Simulation summary

In4GeSb2Te (space group I-42m), at 600 K by r²SCAN+rVV10 => cubic forces at classical thermal displacements percent of harmonic 27, four phonon percent of heat carrying phonons scattering 30, tunnelling percent of conductivity 5
ZrTiSe4 (space group P2/m) by r²SCAN+SOC (remark: The undoped crystal's own electrons and holes change the coefficient by 10 μV/K or more up to 10¹⁹ per cm³ at 300 K, up to 10²⁰ at 600 K and up to 10²⁰ at 900 K, and the second set's often at heavier doping and lower temperature too. Those values hang on the overlap, and on giving electrons and holes the same relaxation time. r2SCAN can close a real gap. HSE06 gives these bands a gap of 0.23 eV) => undoped Seebeck coefficient (best conducting, 300 K) 18 μV/K, undoped Seebeck coefficient (best conducting, 600 K) -8 μV/K, undoped Seebeck coefficient (best conducting, 900 K) -15 μV/K, undoped Seebeck coefficient (second, 300 K) 9 μV/K, undoped Seebeck coefficient (second, 600 K) 16 μV/K, undoped Seebeck coefficient (second, 900 K) 13 μV/K
Na2H2P2O6·6H2O (space group C2/c, no. 15) by r²SCAN+rVV10 => mean phonon frequency (Na) 200 cm-1, mean phonon frequency (H) 1682 cm-1, mean phonon frequency (P) 590 cm-1, mean phonon frequency (O) 426 cm-1
ZnIrAsO6 (space group P-31c, no. 163), absolute temperature 600 K by r2SCAN meta-GGA => frequency below which heat is carried (50%) 66 cm-1, frequency below which heat is carried (90%) 191 cm-1